Calculated properties

| Compound | Case | Method | Remark | net growth per cycle of cobalt at a deposition temperature of 400 °C [atoms/nm²] | net growth per cycle of silicon at a deposition temperature of 400 °C [atoms/nm²] |
|---|---|---|---|---|---|
| thermal ALD of CoSi2 on Si-terminated CoSi2(111) from CoCp(CO)2, then SiCl4, then H2 | doses: 10 Pa for 2 s then 100 Pa for 10 s then 100 Pa for 10 s, with 5 s purges | a mean-field microkinetic model on RPBE//rev-vdW-DF2 (worse than guessing on published processes) | this model missed its lab check; growth from the precursor alone may be false; the model has no sink for the precursor's carbon, so any that stays limits growth; no growth of CoSi2; that may be false, as this functional puts deposition too far uphill | 0.00 | 0.00 |